Computed values

At the r2SCAN level, Ga5N3PAs (No. 160) shows a formation energy of -0.29 eV/atom. According to HISS, Mn3FeB3C (No. 6) (biaxial ε∥ = +0.8%, (001) plane) has a magnetization M of 1.39 μ_B/atom. According to MACE-MPA-0 (machine-learned potential), RhCoAl2 (No. 225) has a longitudinal acoustic velocity (polycrystalline average) of 6.828 km s⁻¹, an aggregate shear-wave velocity VS of 3.818 km s⁻¹ and an elastic Debye temperature θD of 542.7 K. According to r2SCAN, Cd2CoHgTe4 (No. 25) has an effective mass of electrons of 0.83 mₑ.